{"formula": "rhombohedral AuCrTe2 (11-20)", "sg": "R-3m, rhombohedral", "case": "thickness t = 3.9 Å", "xc": "PBEsol+SOC", "net magnetic moment [μB per atom]": 0.8}
{"formula": "triclinic VRuO3", "sg": "P-1, triclinic", "xc": "DFT (r2SCAN)", "net magnetic moment [μB per atom]": 0.2}
{"formula": "Heusler-type Mn3Si", "xc": "r²SCAN+rVV10", "remark": "doubtful: the cells may be in different spin or electronic states, so their differences needn't come from the stated change", "net magnetic moment [μB per atom]": 0.7}
{"formula": "Gd2Te3", "sg": "Pnma", "xc": "DFT (r2SCAN)", "net magnetic moment [μB per atom]": 2.8}
{"formula": "Mn2Ag2AlS6", "case": "(010) surface slab, ~10 Å thick, indexed on the ordered crystal's axes, outermost S replaced by Te", "xc": "WC", "net magnetic moment [μB per atom]": 0.4}
{"formula": "trigonal CoNiCu4 (11-20)", "sg": "P3m1, trigonal", "case": "thickness t = 6.2 Å", "xc": "AM05", "net magnetic moment [μB per atom]": 0.4}
{"formula": "trigonal CoAl3 (10-10)", "sg": "P-3m1, trigonal", "case": "thickness t = 14.6 Å", "xc": "DFT (r2SCAN)", "net magnetic moment [μB per atom]": 0.2}
{"formula": "rhombohedral Co2NiCu2 (10-11)", "sg": "R-3m, rhombohedral", "case": "thickness t = 4.3 Å", "xc": "vdW-DF2", "net magnetic moment [μB per atom]": 0.8}